Calculated properties

Within binary-encounter-Bethe (BEB) theory on G0W0 levels//ωB97X-D3(BJ), gaseous AlCl(NEtMe) (name: chloro(ethylmethylamido)aluminium) (remark: this method missed its lab check) is found to have a peak electron-impact total ionization cross section (TICS) of 18.1 Å². gaseous ZnEt(SH) (name: ethyl(sulfanyl)zinc) was studied in binary-encounter-Bethe (BEB) theory on Hartree-Fock orbitals with an ωB97M-V threshold (remark: this method missed its lab check), where its peak electron-impact total ionization cross section (TICS) equals 12.4 Å². gaseous SiMe3Cl (name: chlorotrimethylsilane) was studied in binary-encounter-Bethe (BEB) theory on Hartree-Fock orbitals with an ωB97M-V threshold (remark: this method missed its lab check), where its peak electron-impact total ionization cross section (TICS) equals 15.0 Å². Within binary-encounter-Bethe (BEB) theory on G0W0 levels//ωB97X-D3(BJ), gaseous WSCl4 (name: tetrachlorosulfidotungsten) (remark: not checked against measurements) is found to have a peak electron-impact total ionization cross section (TICS) of 22.1 Å² and an electron energy at the ionization cross section maximum of 68 eV. Within binary-encounter-Bethe (BEB) theory on Hartree-Fock orbitals with an ωB97M-V threshold, gaseous SnMe2(CF3) (name: dimethyl(trifluoromethyl)tin) (remark: this method missed its lab check) is found to have a peak electron-impact total ionization cross section (TICS) of 13.4 Å². gaseous AsF2 (name: arsenic difluoride) was studied in binary-encounter-Bethe (BEB) theory on Hartree-Fock orbitals with an ωB97M-V threshold (remark: this method missed its lab check), where its peak electron-impact total ionization cross section (TICS) equals 4.95 Å². gaseous GeCl2(NH2) (name: amidodichlorogermanium) was studied in binary-encounter-Bethe (BEB) theory on G0W0 levels//ωB97X-D3(BJ) (remark: this method missed its lab check), where its peak electron-impact total ionization cross section (TICS) equals 13.1 Å². gaseous BBr3(NCMe) (name: (acetonitrile)tribromoboron) was studied in binary-encounter-Bethe (BEB) theory on Hartree-Fock orbitals with an ωB97M-V threshold (remark: this method missed its lab check), where its peak electron-impact total ionization cross section (TICS) equals 20.0 Å². Within binary-encounter-Bethe (BEB) theory on Hartree-Fock orbitals with an ωB97M-V threshold, gaseous BH2(SMe) (name: (methanethiolato)borane) (remark: this method missed its lab check) is found to have a peak electron-impact total ionization cross section (TICS) of 8.95 Å². gaseous NiMe2(tmeda) (name: dimethyl(tetramethylethylenediamine)nickel) was studied in binary-encounter-Bethe (BEB) theory on Hartree-Fock orbitals with an ωB97M-V threshold (remark: not checked against measurements), where its peak electron-impact total ionization cross section (TICS) equals 29.3 Å² and its electron energy at the ionization cross section maximum equals 82 eV. Within binary-encounter-Bethe (BEB) theory on G0W0 levels//ωB97X-D3(BJ), gaseous YCl2(OEt) (name: dichloro(ethoxo)yttrium) (remark: not checked against measurements) is found to have a peak electron-impact total ionization cross section (TICS) of 18.9 Å² and an electron energy at the ionization cross section maximum of 72 eV. Within binary-encounter-Bethe (BEB) theory on Hartree-Fock orbitals with an ωB97M-V threshold, gaseous WCl5(NiPr2) (name: pentachloro(diisopropylamido)tungsten) (remark: not checked against measurements) is found to have a peak electron-impact total ionization cross section (TICS) of 35.6 Å² and an electron energy at the ionization cross section maximum of 76 eV.